{"compound": "HfF4 surface with (100) orientation", "system": "reaction HfCl3* + F* + HCl(g) → HfCl4* + HF(g) at a top Hf atom (originally bonded to 6 F), 1.52 nm² slab cell", "method": "ωB97M-V//r2SCAN+rVV10", "remark": "not checked against measurements; a state may be metastable", "reaction energy of the ligand's uptake [eV]": 0.83}
{"compound": "amorphous HfO2 (6.7 F nm⁻²)", "system": "reaction Hf(NMe2)3* + F* + HNMe2(g) → Hf(NMe2)4* + HF(g) at a top Hf atom (originally bonded to 5 F and 1 O), 1.19 nm² slab cell", "method": "r2SCAN+rVV10", "remark": "not checked against measurements; a state may be metastable; one patch of a glass that a learned potential made; the surface is metastable, as it has a lower form", "reaction energy of the ligand's uptake [eV]": 2.38}
{"compound": "clean α-Al2O3(0001) surface", "system": "reaction AlCl3* + pyridine(g) → AlCl3(py)* (py = pyridine) at a top Al atom (originally bonded to 3 O), 1.37 nm² slab cell", "method": "ωB97M-V//r2SCAN+rVV10", "remark": "not checked against measurements; a state may be metastable", "reaction energy of the ligand's uptake [eV]": 1.37}
{"compound": "α-AlF3(01-12) at the pentacoordinated surface site", "system": "reaction Al* + F* + Sn(acac)2(g) → Al(acac)* + SnF(acac)(g) at a top Al atom (originally bonded to 5 F), 1.92 nm² slab cell", "method": "RPBE//r2SCAN+rVV10", "remark": "not checked against measurements", "reaction energy of the ligand's uptake [eV]": -0.77}
{"compound": "bare (010) surface of β-Ga2O3", "system": "reaction Ga* + H(Me2amd)(g) → Ga(Me2amd)* + H* (on O) (Me2amd = N,N'-dimethylacetamidinate) at a top Ga atom (originally bonded to 3 O), 1.37 nm² slab cell", "method": "r2SCAN+rVV10", "remark": "not checked against measurements; the surface is metastable, as it has a lower form", "reaction energy of the ligand's uptake [eV]": -3.75}
{"compound": "SrF2 surface with (111) orientation", "system": "reaction Sr* + F* + CH3OH(g) → Sr(OCH3)* + HF(g) at a top Sr atom (originally bonded to 7 F), 1.29 nm² slab cell", "method": "rev-vdW-DF2//r2SCAN+rVV10", "remark": "not checked against measurements", "reaction energy of the ligand's uptake [eV]": 0.84}
{"compound": "HfF4(100) with one added HfF4 unit", "system": "reaction Hf* + TMEDA(g) → Hf(TMEDA)* (TMEDA = tetramethylethylenediamine) at the added Hf atom (originally bonded to 6 F), 1.52 nm² cell", "method": "RPBE//r2SCAN+rVV10", "remark": "not checked against measurements", "reaction energy of the ligand's uptake [eV]": -0.51}
{"compound": "beta-ZrF4 (-111)", "system": "reaction Zr(acac)2* + F* + Hacac(g) → Zr(acac)3* + HF(g) at a top Zr atom (originally bonded to 6 F), 1.80 nm² slab cell", "method": "rev-vdW-DF2//r2SCAN+rVV10", "remark": "not checked against measurements", "reaction energy of the ligand's uptake [eV]": 0.16}
{"compound": "surface-fluorinated monoclinic ZrO2(-111) (F coverage: 18.0 atoms/nm²)", "system": "reaction ZrI2* + F* + HI(g) → ZrI3* + HF(g) at a top Zr atom (originally bonded to already come out onto the surface, 6.4 Å from its site, and has 6 F), 1.33 nm² cell of a rebuilt version of the surface", "method": "rev-vdW-DF2//r2SCAN+rVV10", "remark": "not checked against measurements; a state may be metastable; the surface has many rebuilt forms, and lower ones may exist; the surface is metastable, as it has a lower form", "reaction energy of the ligand's uptake [eV]": 0.37}
{"compound": "F-terminated wurtzite ZnO(10-10) with 11.9 F/nm²", "system": "reaction Zn(CH3CN)* + CH3CN(g) → Zn(CH3CN)2* at a top Zn atom (originally bonded to 4 F and 1 O), 1.34 nm² slab cell", "method": "ωB97M-V//r2SCAN+rVV10", "remark": "not checked against measurements; the surface is metastable, as it has a lower form", "reaction energy of the ligand's uptake [eV]": -0.96}